First-principles data

* Ca4Al6WO16 in I-43m: r2SCAN meta-GGA electron effective mass for density of states calculations 0.57 m_0, conduction-band effective DOS at 300 K 1.1e+19 cm⁻³, ΔE to next CB 0.46 eV, effective mass of a hole (m*h) 4.2 m_0, hole density-of-states effective mass 4.1 m_0, Nv at 300 K 2.1e+20 cm⁻³
* monoclinic TbAg(C2O4)(SO4)·H2O in C2/m: r²SCAN+rVV10 electron effective mass for density of states calculations 9.8 m_0, conduction-band effective DOS at 300 K 7.7e+20 cm⁻³, ΔE to next CB 0.04 eV, effective mass of a hole (m*h) 3.1 m_0, hole density-of-states effective mass 6.3 m_0, Nv at 300 K 3.9e+20 cm⁻³
* monoclinic As2S3O12 in P21/c: r²SCAN+rVV10 electron effective mass for density of states calculations 2.9 m_0, conduction-band effective DOS at 300 K 1.3e+20 cm⁻³, ΔE to next CB 0.00 eV, effective mass of a hole (m*h) 6.4 m_0, hole density-of-states effective mass 5.3 m_0, Nv at 300 K 3.1e+20 cm⁻³
* monoclinic Mg2Mn(PO4)2 in P21/c: r²SCAN+U electron effective mass for density of states calculations 0.50 m_0, conduction-band effective DOS at 300 K 9e+18 cm⁻³, energy difference from the first conduction band to the next with the same spin 1.16 eV, hole density-of-states effective mass 19 m_0, Nv at 300 K 2.1e+21 cm⁻³, VB1–VB2 splitting in the spin channel of the VBM 0.36 eV
* triclinic Rb4B9Se9 in P-1: r2SCAN meta-GGA electron effective mass for density of states calculations 1.1 m_0, conduction-band effective DOS at 300 K 2.8e+19 cm⁻³, ΔE to next CB 0.19 eV, effective mass of a hole (m*h) 1.8 m_0, hole density-of-states effective mass 1.8 m_0, Nv at 300 K 6.3e+19 cm⁻³
* monoclinic BaAgTaSe4 in P21/m: r²SCAN+rVV10 electron effective mass for density of states calculations 5.3 m_0, conduction-band effective DOS at 300 K 3e+20 cm⁻³, ΔE to next CB 0.00 eV, effective mass of a hole (m*h) 1.3 m_0, hole density-of-states effective mass 1.7 m_0, Nv at 300 K 5.4e+19 cm⁻³
* monoclinic sodium trititanate in P21/m: r2SCAN meta-GGA electron effective mass for density of states calculations 7.9 m_0, conduction-band effective DOS at 300 K 5.5e+20 cm⁻³, ΔE to next CB 0.01 eV, effective mass of a hole (m*h) 7.0 m_0, hole density-of-states effective mass 13 m_0, Nv at 300 K 1.1e+21 cm⁻³
* triclinic Ge7Si25 in P1: r2SCAN meta-GGA electron effective mass for density of states calculations 1.4 m_0, conduction-band effective DOS at 300 K 4.2e+19 cm⁻³, ΔE to next CB 0.00 eV, effective mass of a hole (m*h) 0.31 m_0, hole density-of-states effective mass 0.68 m_0, Nv at 300 K 1.4e+19 cm⁻³
* triclinic CsMgFe2Cl8 in P-1: r²SCAN+U+rVV10 electron effective mass for density of states calculations 17 m_0, conduction-band effective DOS at 300 K 1.7e+21 cm⁻³, energy difference from the first conduction band to the next with the same spin 0.02 eV, hole density-of-states effective mass 14 m_0, Nv at 300 K 1.4e+21 cm⁻³, VB1–VB2 splitting in the spin channel of the VBM 0.04 eV
* Pu2Cl2F3 in C2/m: r2SCAN meta-GGA electron effective mass for density of states calculations 21 m_0, conduction-band effective DOS at 300 K 2.5e+21 cm⁻³, energy difference from the first conduction band to the next with the same spin 0.00 eV, effective mass of a hole (m*h) 21 m_0, hole density-of-states effective mass 18 m_0, Nv at 300 K 2e+21 cm⁻³
* YB3O6 in Ibam: r2SCAN meta-GGA electron effective mass for density of states calculations 1.1 m_0, conduction-band effective DOS at 300 K 2.8e+19 cm⁻³, ΔE to next CB 0.51 eV, effective mass of a hole (m*h) 2.5 m_0, hole density-of-states effective mass 4.2 m_0, Nv at 300 K 2.2e+20 cm⁻³
* monoclinic Sr2PdIrO6 in C2/m: r2SCAN meta-GGA electron effective mass for density of states calculations 4.6 m_0, conduction-band effective DOS at 300 K 2.5e+20 cm⁻³, energy difference from the first conduction band to the next with the same spin 0.04 eV, effective mass of a hole (m*h) 2.5 m_0, hole density-of-states effective mass 5.2 m_0, Nv at 300 K 2.9e+20 cm⁻³
* ZnRh2O4 in Fd-3m: r2SCAN meta-GGA electron effective mass for density of states calculations 1.9 m_0, conduction-band effective DOS at 300 K 6.5e+19 cm⁻³, ΔE to next CB 0.00 eV, effective mass of a hole (m*h) 3.0 m_0, hole density-of-states effective mass 8.9 m_0, Nv at 300 K 6.7e+20 cm⁻³
* monoclinic Cd3(TeO3)2Cl2 in C2/m: r²SCAN+rVV10 electron effective mass for density of states calculations 1.8 m_0, conduction-band effective DOS at 300 K 5.8e+19 cm⁻³, ΔE to next CB 0.47 eV, effective mass of a hole (m*h) 1.3 m_0, hole density-of-states effective mass 2.1 m_0, Nv at 300 K 7.4e+19 cm⁻³
* orthorhombic Pb2Pa2O7 in Cmmm: r2SCAN meta-GGA electron effective mass for density of states calculations 1.7 m_0, conduction-band effective DOS at 300 K 5.5e+19 cm⁻³, ΔE to next CB 0.45 eV, effective mass of a hole (m*h) 0.95 m_0, hole density-of-states effective mass 1.5 m_0, Nv at 300 K 4.5e+19 cm⁻³
* monoclinic Rb2Co2PaO6 in Cm: r²SCAN+U electron effective mass for density of states calculations 14 m_0, conduction-band effective DOS at 300 K 1.3e+21 cm⁻³, energy difference from the first conduction band to the next with the same spin 0.00 eV, separation between Ec↑ and Ec↓ 1.40 eV, effective mass of a hole (m*h) 4.2 m_0, hole density-of-states effective mass 4.4 m_0